Simulation summary

Compound, Symmetry, Theory, Cohesive energy correction ΔE_coh from AFQMC [eV per atom]
tetragonal LiAlGeSe4, I-4, AFQMC on cohesion (against r2SCAN+rVV10), -0.04